DFT (r2SCAN) gives the Ga2O4Sn (100) surface in #40 (terminated by half a layer of SnO, with O beneath, from the bulk band edges) an E_vac − E_CBM of 3.30 eV.